Formula	Space group	System	Functional	Remark	Result
CuSn2	R-3m	with the lattice vectors of AuSn2	GGA-PBEsol	-	average distance from each atom to its closest neighbor 2.751 Å; average of the 8 shortest interatomic distances from the Cu site 2.894 Å
Zr2NbC2	C2/c	-	GGA-PBEsol	-	E_f -0.75 eV atom⁻¹
BaCd5	P6/mmm	-	r²SCAN	-	volume 26.4 Å3/atom
Sr2Au2NiO2Se2	I4/mmm	with the lattice vectors of Sr2Ag2NiO2Se2	AM05	-	net magnetization 0.04 μB per atom
InGa5Te3Se3	Cm	-	r2SCAN+D3(BJ)	-	volume 28.5 Å3/atom
VRu2Cd	Fm-3m	at a pressure of 10 GPa	SCAN+rVV10	-	mean density of states in a window of roughly ±0.2 eV centred on EF 0.941 states/eV per atom; mean Fermi velocity ⟨vF⟩ 2.904 10⁵ m/s
Pt2S2SeTe	Pm	under +2.25% shear between [010] and [100]	optB88-vdW	-	mean density of states in a window of roughly ±0.2 eV centred on EF 0.193 states/eV per atom; energy difference ΔE with respect to the unstrained lattice 0.929 meV per atom; shear stress τ 0.604 GPa
BaSrInRh3O8	R3m	-	GGA-PBEsol	doubtful	static relative permittivity 12.3
HgIn4As4S	R3m	-	HSE	-	electron effective mass m* 0.03 m_0
Mg3ZnSeTe3	Cm	-	r²SCAN	without LO-TO splitting	highest-frequency Γ mode without LO–TO splitting 290 cm⁻¹
TiNbCN	Pmm2	-	GGA-PBEsol	doubtful	intrinsic resistivity at 300 K 75.5 μΩ-cm
RbKAuSb	Ama2	-	MACE-MPA-0 (machine-learned potential)	-	modulus of rigidity (Hill average) 7.66 GPa; VRH-averaged elastic modulus E 20.18 GPa; Poisson's ratio (Voigt–Reuss–Hill average) 0.318; speed of sound (longitudinal, polycrystalline) 2.397 km/s; aggregate shear-wave velocity VS 1.238 km/s; θD from the mean sound velocity 124.0 K